First-principles data

DFT (PBEsol) run on Y₃Pt₂AuZn₃, (101̄0)-oriented film, ≈13 Å thick, Y → La substitution at the outermost Y sites finished: work function φ = 2.8 eV
DFT (PBEsol) run on BaPt₂Al₂ (101) surface (I4/mmm), 8.0 Å thin film finished: work function φ = 4.2 eV
hybrid DFT (HSE06) run on BiIn₃Te₆, neutral Te-on-In antisite (Te(In)) (6-fold site) in a sheet, supercell size: 40 atoms (remark: doubtful) finished: work function φ = 4.2 eV
DFT (r2SCAN) run on CoNiAs (F-43m), (110) surface, 5.7 Å film finished: work function φ = 4.6 eV
hybrid DFT (HSE06) run on MgTi₄InN₂ (112̄0) surface (P6̄m2), 6.1 Å thin film finished: work function φ = 3.3 eV
hybrid DFT (HSE06) run on Sc₄GaAlN₂ (112̄0) surface (P6̄m2), 6.4 Å thin film finished: work function φ = 2.9 eV
DFT (PBEsol) run on Na2IrO4 (C2/m), (001) surface, 10.4 Å film finished: work function φ = 4.3 eV
HSE12s run on Zr₂ZnAl, (100)-oriented film, ~11 Å thick ({110} of the parent tetragonal lattice), outermost Al replaced by Ga finished: work function φ = 3.8 eV
v2-sregTM run on Zr₄Ru (110) surface (I4/m), 11.0 Å thin film finished: work function φ = 3.7 eV
r2SCAN+SOC run on Ta₃W₂Mo (112̄0) surface (P3m1), 9.1 Å thin film finished: work function φ = 4.8 eV
AM05 run on Au₃CuGa₂ (001) surface (Pmmn), 10.8 Å thin film finished: work function φ = 4.3 eV
vdW-DF-cx run on Ti₃InN (010) surface (C2/m), 6.2 Å thin film finished: work function φ = 3.4 eV
hybrid DFT (HSE06) run on Hg (mercury) (P6₃/mmc), (101̄0)-oriented surface, 11.0 Å thin film finished: work function φ = 4.3 eV [experiment: Hg (solid, R-3m): work function 4.49 eV]
HISS run on Zr₂ZnN (001) surface (Cmcm), 6.6 Å thin film finished: work function φ = 3.4 eV
PBEsol+SOC run on Pt₈Ni (100) surface (I4/mmm), 4.1 Å thin film (remark: doubtful) finished: work function φ = 5.3 eV
DFT (r2SCAN) run on Mg₂PtPd₃ (010) surface (Cmmm), 6.1 Å thin film finished: work function φ = 4.4 eV